DFT results

Task: estimate the r²SCAN result for tetragonal Li3Pt2Au7 in P4/mmm, no. 123.
Answer: modulus of elasticity in shear 45 GPa and elastic modulus 120 GPa

Q: What does r²SCAN give for orthorhombic UO3 in C222_1, no. 20 (non-spin-polarized)?
A: The modulus of elasticity in shear is 37 GPa and the elastic modulus is 89 GPa.

Q: What does r²SCAN give for hexagonal TbRhBi in P6_3mc, no. 186?
A: The modulus of elasticity in shear is 30 GPa and the elastic modulus is 81 GPa.

Task: estimate the r²SCAN result for tetragonal YAu4 in I4/m, no. 87.
Answer: modulus of elasticity in shear 28 GPa and elastic modulus 77 GPa